Calculated properties

r²SCAN+rVV10 run on Sc₅Te₄(100) slab (#87), Te termination above Sc finished: surface energy = 0.7 J/m²
r²SCAN run on Cu₅V₂O₁₀(10-1) slab (#14), O termination above O, O, Cu, CuO and O finished: surface energy = 0.9 J/m²
r²SCAN run on w-BN (P63mc), (10-10) surface, ending in BN over BN finished: surface energy = 2.2 J/m²
r²SCAN+rVV10 run on AgBS₂(13-1) slab (#15), S termination above B finished: surface energy = 0.3 J/m²